Formula & Case & Theory & Remark & Result \\
\hline
clean 2×1-reconstructed Si(001) & reaction SiH3Cl(g) → SiH2Cl* + H* (dissociative adsorption) at facing atoms of two dimer rows (bare Si and bare Si), in-plane supercell area of 2.36 nm² & HSE06-D3(BJ)//r²SCAN+rVV10 & its electronic state is in doubt; its k-points omit Γ, so the gap may be too wide & calculated thin-slab band gap including surface states with the products adsorbed 0.60 eV \\
α-cristobalite SiO$_{2}$(101) surface with 4.9 single silanols/nm² & etch step (*O)2GeF2 + HCl(g) → (*O)GeClF2 + *OH (HCl breaking the Ge-O back bond; once the site has reacted with 1 HF; Ge in place of the reacting Si atom), simulation cell of 1.63 nm² & HSE06-D3(BJ)//r²SCAN+rVV10 & - & calculated band gap of the thin slab before the reaction step, including surface states 7.48 eV; HOMO level of the slab before the etch step (E$_{vac}$ = 0) -9.28 eV; lowest unoccupied level of the slab relative to the vacuum level before reaction -1.80 eV; calculated band gap of the thin slab with adsorbed products, including surface states 6.67 eV \\
NH$_{2}$/NH-terminated a-Si$_{3}$N$_{4}$ (4.3 NH$_{2}$ nm⁻², 4.3 NH nm⁻²) & etch step (*N)3Si(NH2) + HF(g) → (*N)3SiF + NH3(g) (HF replacing NH2), at the Si atom initially coordinated to four N atoms at 1.72, 1.75, 1.77 and 1.77 Å, breaking the 1.72 Å bond, 1.16 nm² supercell & HSE06-D3(BJ)//r²SCAN+rVV10 & one patch of a glass that a learned potential made; one site of one small amorphous model; the surface is metastable, as it has a lower form & calculated band gap of the thin slab before the reaction step, including surface states 4.34 eV; HOMO level of the slab before the etch step (E$_{vac}$ = 0) -5.17 eV; lowest unoccupied level of the slab relative to the vacuum level before reaction -0.83 eV \\